1. AuCoSr$_2$N in P4/mmm, No. 123: DFT-LDA average DOS within approximately ±0.4 eV of the Fermi level 0.459 states/eV per atom
2. Al$_3$Ir$_4$Fe in P4/mmm, No. 123, neutral vacant Al site (Va$_{Al}$) (site 2 of 3), supercell size: 32 atoms: GGA-PBEsol average DOS within approximately ±0.4 eV of the Fermi level 0.339 states/eV per atom, electron spin polarization in an energy window around E$_F$ -14.43 %, M$_{tot}$ per cell 17.2 μ_B, maximum atom-resolved spin moment 3.216 μ_B
3. Al$_5$Ti$_2$Zr in I4/mmm, No. 139: HISS average DOS within approximately ±0.4 eV of the Fermi level 0.340 states/eV per atom
4. Al$_2$Zr$_3$O in P4$_1$32, No. 213: HSE average DOS within approximately ±0.4 eV of the Fermi level 0.330 states/eV per atom
5. Cr$_2$FeSrO$_8$ in P$\bar{3}$, No. 147, N at the O position (N$_{O}$) (1-fold site), 1 of 24 replaced: r2SCAN+rVV10 average DOS within approximately ±0.4 eV of the Fermi level 0.184 states/eV per atom, electron spin polarization in an energy window around E$_F$ -98.46 %, M$_{tot}$ per cell 13 μ_B, maximum atom-resolved spin moment 3.777 μ_B
6. Ga$_2$NiSc$_6$ in P$\bar{6}$2m, No. 189, neutral vacant Sc site (Va$_{Sc}$) (14-fold site), supercell size: 27 atoms: GGA-PBEsol average DOS within approximately ±0.4 eV of the Fermi level 1.242 states/eV per atom, maximum atom-resolved spin moment 0.000 μ_B
7. ScYGe$_2$ in Pmc2$_1$, No. 26, neutral vacant Ge site (Va$_{Ge}$) (next to 2 Ge, 3 Sc and 4 Y), supercell size: 32 atoms: r²SCAN average DOS within approximately ±0.4 eV of the Fermi level 0.540 states/eV per atom
8. CrIrSc$_2$O$_8$ in Cmmm, No. 65, Cl at the O position (Cl$_{O}$) (next to 1 Cr and 2 Sc), 6.25% Cl doping: optPBE-vdW average DOS within approximately ±0.4 eV of the Fermi level 0.443 states/eV per atom, electron spin polarization in an energy window around E$_F$ 2.66 %, M$_{tot}$ per cell 4.989 μ_B, maximum atom-resolved spin moment 1.456 μ_B
9. In$_4$Sr$_2$Ba$_3$ in P$\bar{3}$m1, No. 164: r²SCAN average DOS within approximately ±0.4 eV of the Fermi level 0.718 states/eV per atom
10. Al$_7$Cu$_2$Ca$_3$ in C2/m, No. 12: DFT-LDA average DOS within approximately ±0.4 eV of the Fermi level 0.388 states/eV per atom
11. Ga$_3$Pd$_2$Sr in P6/mmm, No. 191, Zr at the Sr position (Zr$_{Sr}$), 25% Zr doping: r²SCAN average DOS within approximately ±0.4 eV of the Fermi level 0.443 states/eV per atom
12. Mo$_2$W$_3$Ta$_2$ in C2/m, No. 12, neutral vacant W site (Va$_{W}$) (next to 2 Mo, 4 Ta and 2 W), supercell size: 28 atoms: r2SCAN+SOC average DOS within approximately ±0.4 eV of the Fermi level 0.554 states/eV per atom
13. Al$_4$CuNiCo$_2$ in P4/mmm, No. 123: GGA-PBEsol average DOS within approximately ±0.4 eV of the Fermi level 0.538 states/eV per atom, electron spin polarization in an energy window around E$_F$ -4.23 %, maximum atom-resolved spin moment 0.284 μ_B
14. Ir$_4$MgSr$_2$Sb$_3$ in C222, No. 21, Pd at the Ir position (Pd$_{Ir}$) (site 1 of 3), 1 of 12 replaced: DFT-LDA average DOS within approximately ±0.4 eV of the Fermi level 0.561 states/eV per atom
15. Sr2RuCo3Ge4 in C222, Ir substituting for Co (site 2 of 3), 1 in 9: r2SCAN+rVV10 average DOS within approximately ±0.4 eV of the Fermi level 0.506 states/eV per atom
16. Al$_2$Cu$_3$Ni$_3$ in P3m1, No. 156, Sn at the Al position (Sn$_{Al}$) (next to 6 Al and 6 Cu), 25% Sn doping: GGA-PBEsol average DOS within approximately ±0.4 eV of the Fermi level 0.817 states/eV per atom, electron spin polarization in an energy window around E$_F$ -37.39 %, M$_{tot}$ per cell 2.613 μ_B, maximum atom-resolved spin moment 0.620 μ_B